First-principles data

* Ni3In2Sb2 (Cm, No. 8), (010) facet, slab thickness = 6.1 Å: DFT (r2SCAN) work function φ 4.54 eV
* fluorite-type CoSi2, (110) facet, slab thickness = 9.4 Å: rSCAN work function φ 5.06 eV [experiment: CoSi2 (Fm-3m): work function = 4.4 eV (approximate mid-value of reported values)]
* fluorite-type NiSi2, (111) facet, slab thickness = 6.2 Å: DFT-PBEsol work function φ 4.55 eV [experiment: NiSi2 (Fm-3m): work function = 5.03 eV]
* TaNbC2 (R-3m, No. 166), (11-20) facet, slab thickness = 9.4 Å: DFT (LDA) work function φ 4.20 eV
* NiZnSn2 (P-3m1, No. 164), (10-10) facet, slab thickness = 11.0 Å: DFT-PBE work function φ 4.29 eV
* ScZrGa2 (Pmmm, No. 47), (110) facet, slab thickness = 4.8 Å: DFT-PBE work function φ 4.01 eV
* MnP-type ZrTe (Pnma), (001) surface, 3.5 Å film: DFT-PBEsol work function φ 4.11 eV
* HfTa2C3 (I4/mmm, No. 139), (001) facet, slab thickness = 20.2 Å: DFT-PBEsol work function φ 3.66 eV
* Ni6Ge2P (P-62m), (10-10) surface, 5.3 Å film: DFT-PBEsol work function φ 4.86 eV
* LiIr (P-6m2), (11-20) surface, 5.3 Å film: DFT-PBEsol work function φ 3.99 eV
* NbW2Mo2 (Fmmm, No. 69), (010) facet, slab thickness = 6.7 Å: DFT-PBEsol work function φ 4.81 eV
* CrNbSe4 (Pmn21, No. 31), freestanding sheet, 2-layer: DFT-PBE work function φ 5.15 eV